According to ωB97M-V/SMD//B3LYP-D4 with no outer waters, the neutral complex [MoO(H3SiO4)(OH)2(H2O)2] in water (distorted octahedral, doublet, ligand bound by 1 O, protonated at O ×3; ligand, in any protonation state: silicate) has a WBI(Mo–O_ligand) of 0.58, a Wiberg bond index between molybdenum and the oxo oxygen of 1.86, a smallest Mo–O(hydroxide) Wiberg bond index (WBI) of 0.71, a largest Mo–hydroxide Wiberg bond order of 0.75, a Mo–Ow Wiberg bond index (min) of 0.10 and a largest Mo–O(water) Wiberg bond index of 0.32.